First-principles data

tetragonal NaSbS$_{2}$ (P4/mmm, no. 123) | PBEsol+D3(BJ) (remark: doubtful: it includes the strain energy of another functional's geometry) | ΔE (vs. C2/m phase): 48.00 meV atom⁻¹
NbAs2 (Pa-3) | MS2 (remark: doubtful: it includes the strain energy of another functional's geometry) | ΔE (vs. C2/m phase): 791.5 meV atom⁻¹